Simulation summary

ruthenium metal (space group P63/mmc, No. 194) by PBEsol + non-self-consistent spin-orbit coupling on rescaled r2SCAN geometries (remark: not checked against measurements) -> bulk ballistic G/A along [1-210] (T = 300 K) 1.46 ×10¹⁵ S/m²
RuSi (space group Pm-3m) by PBEsol on rescaled r2SCAN geometries (remark: not checked against measurements) -> bulk ballistic G/A along [100] (T = 300 K) 0.455 ×10¹⁵ S/m²
ruthenium aluminide (space group Pm-3m, No. 221) by RPBE on rescaled r2SCAN geometries (remark: not checked against measurements) -> bulk ballistic G/A along [011] (T = 300 K) 1.33 ×10¹⁵ S/m²
zirconium mononitride (space group Fm-3m, No. 225) by r2SCAN meta-GGA (remark: not checked against measurements) -> bulk ballistic G/A along [10-1] (T = 300 K) 1.13 ×10¹⁵ S/m²